dehydrated amorphous SiO₂ with strained, exposed Si sites and 1.4 free OH/nm², surface Si atom (bonded to 3 O, and to O of the adsorbate; 1.3 Å below the adsorbate-free surface's top heavy atom) beside reacted MoOCl4 (inserted into a surface Si-O bond), coverage 0.69 per nm² by r2SCAN+rVV10 (remark: one small patch, and a learned potential made the glass; the surface is metastable, as it has a lower form; other products may be lower) => shortest bond length Si-O 1.61 Å, longest bond length Si-O 1.64 Å, bond length Si-O (to the adsorbate) 1.65 Å